When the reaction Sc(PMe3)* + PMe3(g) → Sc(PMe3)2* at a top Sc atom (originally bonded to 5 F) on ScF3(100), fivefold site (1.62 nm² cell) is calculated with r²SCAN+rVV10 (remark: not checked against measurements; a state may be metastable; includes a rearrangement of the surface), the reaction energy of the ligand's uptake is 0.55 eV. When the reaction Hf(acac)2* + Hacac(g) → Hf(acac)3* + H* (on O) at a top Hf atom (originally bonded to 6 O) on bare monoclinic HfO2(-111) (1.31 nm² cell) is calculated with HSE06-D3(BJ)//r²SCAN+rVV10 (remark: not checked against measurements; a state may be metastable; crowded by its periodic images; the last uptake includes an O atom's return to its site), the reaction energy of the ligand's uptake is -0.19 eV. When the reaction Al* + F* + Ga(NMe2)3(g) → Al(NMe2)* + GaF(NMe2)2(g) at a top Al atom (originally bonded to 5 F) on (11-20) facet of α-AlF3 (1.39 nm² cell) is calculated with RPBE//r²SCAN+rVV10 (remark: not checked against measurements), the reaction energy of the ligand's uptake is 0.26 eV. When the reaction Zr* + F* + H(Me2amd)(g) → Zr(Me2amd)* + HF(g) (Me2amd = N,N'-dimethylacetamidinate) at a top Zr atom (originally bonded to 6 F) on β-ZrF4 (100) facet (1.54 nm² cell) is calculated with rev-vdW-DF2//r²SCAN+rVV10 (remark: not checked against measurements), the reaction energy of the ligand's uptake is -0.18 eV. When the reaction Zn(CH3)* + F* + Al(CH3)3(g) → Zn(CH3)2* + AlF(CH3)2(g) at the added Zn atom (originally bonded to 5 F) on ZnF2(110) with one added ZnF2 unit (1.65 nm² cell) is calculated with rev-vdW-DF2//r²SCAN+rVV10 (remark: not checked against measurements; a state may be metastable), the reaction energy of the ligand's uptake is -0.22 eV. We ran ωB97M-V//r²SCAN+rVV10 on the reaction AlCl* + F* + HCl(g) → AlCl2* + HF(g) at a top Al atom (originally bonded to 2 O and 2 F) on a-Al2O3 with an areal fluorine density of 7.2×10¹⁴ cm⁻² (1.11 nm² cell) (remark: not checked against measurements; a state may be metastable; one patch of a glass that a learned potential made; the surface is metastable, as it has a lower form) and found that its reaction energy of the ligand's uptake is 0.36 eV. When the reaction Mo* + CO(g) → Mo(CO)* at the added Mo atom (originally bonded to 4 Mo) on Mo(110) with an adatom (1.75 nm² cell) is calculated with RPBE//r²SCAN+rVV10 (remark: not checked against measurements), the reaction energy of the ligand's uptake is -1.62 eV. When the reaction Hf* + CH3SH(g) → Hf(SCH3)* + H* (on O) at a top Hf atom (originally bonded to 6 O) on HfO2(-111) (monoclinic phase, bare surface) (1.31 nm² cell) is calculated with rev-vdW-DF2//r²SCAN+rVV10 (remark: not checked against measurements), the reaction energy of the ligand's uptake is -1.63 eV. We ran ωB97M-V//r²SCAN+rVV10 on the reaction ZrBr3* + F* + SiBr4(g) → ZrBr4* + SiFBr3(g) at a top Zr atom (originally bonded to 6 F) on β-ZrF4 (100) facet (1.54 nm² cell) (remark: not checked against measurements; a state may be metastable) and found that its reaction energy of the ligand's uptake is 0.47 eV. We ran r²SCAN+rVV10 on the reaction Zn* + F* + CH4(g) → Zn(CH3)* + HF(g) at a top Zn atom (originally bonded to 4 F and 1 O) on fluorinated wurtzite ZnO(10-10), with 11.9 F per nm² (1.34 nm² cell) (remark: not checked against measurements; the surface is metastable, as it has a lower form) and found that its reaction energy of the ligand's uptake is 1.46 eV. We ran HSE06-D3(BJ)//r²SCAN+rVV10 on the reaction Cu* + Cl* + Hhfac(g) → Cu(hfac)* + HCl(g) at a top Cu atom (originally bonded to 4 Cl) on (001) CuCl2 surface (1.67 nm² cell) (remark: not checked against measurements; a lower magnetic state may exist) and found that its reaction energy of the ligand's uptake is 1.65 eV. When the reaction Zr* + F* + HCOOH(g) → Zr(HCOO)* + HF(g) at a top Zr atom (originally bonded to already come out onto the surface, 6.4 Å from its site, and has 6 F) on fluorinated (-111) facet of m-ZrO2 carrying 18.0 F per square nanometre (in a rebuilt form of the surface, 1.33 nm² cell) is calculated with ωB97M-V//r²SCAN+rVV10 (remark: not checked against measurements; includes a rearrangement of the surface; the surface has many rebuilt forms, and lower ones may exist; the surface is metastable, as it has a lower form), the reaction energy of the ligand's uptake is -0.49 eV. We ran RPBE//r²SCAN+rVV10 on the reaction Sc(acac)* + Hacac(g) → Sc(acac)2* + H* (on O) at a top Sc atom (originally bonded to 5 O) on bare (111) facet of bixbyite-structured Sc2O3 (1.67 nm² cell) (remark: not checked against measurements; a state may be metastable) and found that its reaction energy of the ligand's uptake is -0.11 eV. When the reaction HfH* + F* + H2(g) → HfH2* + HF(g) at a top Hf atom (originally bonded to 6 F) on non-crystalline HfF4 (1.39 nm² cell) is calculated with rev-vdW-DF2//r²SCAN+rVV10 (remark: not checked against measurements; one site of one small amorphous model), the reaction energy of the ligand's uptake is 1.64 eV. We ran RPBE//r²SCAN+rVV10 on the reaction Ga* + F* + Hhfac(g) → Ga(hfac)* + HF(g) at a top Ga atom (originally bonded to 5 F) on non-crystalline GaF3 (1.39 nm² cell) (remark: not checked against measurements; one site of one small amorphous model) and found that its reaction energy of the ligand's uptake is 0.03 eV. We ran rev-vdW-DF2//r²SCAN+rVV10 on the reaction Mg* + en(g) → Mg(en)* (en = ethylenediamine) at a top Mg atom (originally bonded to 5 Cl) on (10-14) MgCl2 surface (1.56 nm² cell) (remark: not checked against measurements) and found that its reaction energy of the ligand's uptake is -1.76 eV. When the reaction GaH* + F* + H2(g) → GaH2* + HF(g) at a top Ga atom (originally bonded to 3 F and 2 O) on fluorinated β-Ga2O3(010), θ(F) = 11.6 nm⁻² (1.37 nm² cell) is calculated with RPBE//r²SCAN+rVV10 (remark: not checked against measurements; a state may be metastable; the surface is metastable, as it has a lower form), the reaction energy of the ligand's uptake is 1.12 eV. We ran ωB97M-V//r²SCAN+rVV10 on the reaction Ba* + F* + SiI4(g) → BaI* + SiFI3(g) at a top Ba atom (originally bonded to 7 F) on (111) BaF2 surface (1.48 nm² cell) (remark: not checked against measurements) and found that its reaction energy of the ligand's uptake is -1.00 eV. When the reaction In(HCOO)2* + F* + HCOOH(g) → In(HCOO)3* + HF(g) at a top In atom (originally bonded to 3 O and 3 F) on F-covered bixbyite In2O3(111) with 3.4 F atoms per nm² (1.78 nm² cell) is calculated with ωB97M-V//r²SCAN+rVV10 (remark: not checked against measurements; a state may be metastable), the reaction energy of the ligand's uptake is -0.06 eV. When the reaction Al* + F* + HCl(g) → AlCl* + HF(g) at a top Al atom (originally bonded to 4 F and 2 O) on non-crystalline AlOF (in a rebuilt form of the surface, 1.39 nm² cell) is calculated with ωB97M-V//r²SCAN+rVV10 (remark: not checked against measurements; one site of one small amorphous model), the reaction energy of the ligand's uptake is 0.18 eV. When the reaction InI2* + F* + SiI4(g) → InI3* + SiFI3(g) at a top In atom (originally bonded to 6 F) on InF3(01-12) (1.17 nm² cell) is calculated with rev-vdW-DF2//r²SCAN+rVV10 (remark: not checked against measurements; a state may be metastable), the reaction energy of the ligand's uptake is -0.40 eV. When the reaction Hf* + F* + HBr(g) → HfBr* + HF(g) at a top Hf atom (originally bonded to 6 F) on amorphous HfOF2 (1.39 nm² cell) is calculated with HSE06-D3(BJ)//r²SCAN+rVV10 (remark: not checked against measurements; one site of one small amorphous model), the reaction energy of the ligand's uptake is 0.15 eV. When the reaction Ni(N2H4)* + N2H4(g) → Ni(N2H4)2* at a top Ni atom (originally bonded to 5 Cl) on NiCl2(10-14) (1.44 nm² cell) is calculated with r²SCAN+rVV10 (remark: not checked against measurements), the reaction energy of the ligand's uptake is -1.77 eV.